DFT results

We ran r²SCAN on the (1 0 1) surface plane of Ti3Zr2Si4 (P21/c) and found that its electron work function is 3.78 eV.